1. ordered CdTe0.2S0.8 (P3m1, no. 156): r2SCAN+rVV10 formation energy -0.70 eV/atom